When an O vacancy (2.0 Å into the amorphous SiO2 from the electrode's outer plane; nearest its centre are Si at 1.1 Å, Ti at 1.9 Å and O at 2.2 Å) in a stack of HfO2/SiO2 (both amorphous) between (001)-oriented TiN electrodes with O added at an areal density of 1.7 nm⁻² is calculated with PBEsol on r2SCAN geometries (remark: atoms' shifts narrowly missed their lab check; one small model of the interface; the stack has a lower, rebuilt form), the initial-state contribution to the defect-induced N 1s binding-energy shift of an atom 3.0 Å from the defect's center is 0.07 eV, the initial-state contribution to the defect-induced N 1s binding-energy shift of an atom 3.1 Å from the defect's center is 0.05 eV, the mean defect-induced chemical shift of the oxygen 1s binding energy (initial state, 2 atoms at 3.3 Å from the defect centre) is 0.01 eV, the initial-state contribution to the defect-induced Si 2p binding-energy shift of an atom 3.3 Å from the defect's center is -0.20 eV, the initial-state contribution to the defect-induced O 1s binding-energy shift of an atom 3.4 Å from the defect's center is -0.01 eV and the initial-state contribution to the defect-induced Si 2p binding-energy shift of an atom 3.4 Å from the defect's center is -0.17 eV.
When interstitial H (charge +1; 2.4 Å into the GaN from the interface at the Ga face (0001) of GaN; nearest its centre are H at 0.0 Å, N at 1.0 Å and Ga at 2.0 Å) in a stack of fully strained Al0.25Ga0.75N on (0001) GaN is calculated with PBEsol on HSE06 geometries (remark: atoms' shifts narrowly missed their lab check; one small model of the interface; the alloy is an ordered stand-in), the initial-state contribution to the defect-induced N 1s binding-energy shift of an atom 1.0 Å from the defect's center is 0.70 eV, the initial-state contribution to the defect-induced Ga 2p binding-energy shift of an atom 2.0 Å from the defect's center is 1.19 eV, the mean defect-induced chemical shift of the gallium 2p binding energy (initial state, 3 atoms at 2.4 Å from the defect centre) is 0.36 eV, the mean defect-induced chemical shift of the nitrogen 1s binding energy (initial state, 2 atoms at 2.6 Å from the defect centre) is 0.56 eV, the initial-state contribution to the defect-induced N 1s binding-energy shift of an atom 2.7 Å from the defect's center is 0.55 eV and the mean defect-induced chemical shift of the nitrogen 1s binding energy (initial state, 2 atoms at 3.2 Å from the defect centre) is 0.31 eV.